compound & symmetry & case & theory & remark & result \\
\hline
wattersite (CrHg5O6) & - & neutral O vacancy (VO) (site 3 of 3), 24 atoms per supercell, pure elements as reference & PBEsol & - & energy of formation 1.4 eV \\
Ru2PtCuAl2 & P4/mmm, tetragonal & Pd incorporated on the Pt sublattice (PdPt), sublattice concentration 1/4 & MACE-MPA-0 (machine-learned potential) & - & energy of substitution 0.1 eV \\
Bi4SeS2 & C2/m, monoclinic & - & vdW-DF-C09 & - & DOS near EF (about ±0.4 eV) 0.198 states/eV per atom \\
rock-salt lead(II) telluride & Fm-3m, cubic & Gd incorporated on the Pb sublattice (GdPb), sublattice concentration 1/16 & PBEsol+U & doubtful & total spin moment per cell 7 Bohr magnetons; maximum atom-resolved spin moment 6.905 Bohr magnetons \\
CoCu8 & I4/mmm, tetragonal & - & MACE-MPA-0 (machine-learned potential) & - & volume per atom 12 Å3/atom \\
CoCuAl3 & R3m, rhombohedral & (11-20) slab, slab thickness = 5.5 Å & SevenNet-l3i5 (machine-learned potential) & - & surface energy 1.1 J/m2 \\
Pt2Ni5 & C2/m, monoclinic & (001) slab, slab thickness = 17.0 Å & r²SCAN & - & net spin moment 0.7 μ_B/atom \\
Sc2CuAgO4 & C2/m, monoclinic & - & r²SCAN & - & volume per atom 13 Å3/atom \\
2H-molybdenum ditelluride & - & Pb incorporated on the Mo sublattice (PbMo), sublattice concentration 1/8 & r2SCAN+rVV10 & doubtful & energy of substitution 3.5 eV \\
AgSn2TeSe3 & R-3m, rhombohedral & neutral Se-on-Ag antisite (SeAg), 28 atoms per supercell, pure elements as reference & r²SCAN & - & energy of formation 1.0 eV \\
ZrTaSn2S8 & P2/m, monoclinic & - & HSEsol & - & DOS near EF (about ±0.4 eV) 0.183 states/eV per atom \\
Hf2Pd3Ag & P4mm, tetragonal & (110) slab, slab thickness = 9.7 Å & mTASK & - & work function φ 3.7 eV \\